Simulation summary

Crystal, Space group, Theory, Result
GaCuPtNi, F-43m, r2SCAN, magnitude of the spin contribution to the nickel magnetic moment in the presence of SOC 0.25 μB; spin contribution to the total magnetic moment with SOC 0.28 μB per formula unit
CrZnBi2O6, P1, r2SCAN+U, magnitude of the spin contribution to the chromium magnetic moment in the presence of SOC 1.65 μB; spin contribution to the total magnetic moment with SOC 1.99 μB per formula unit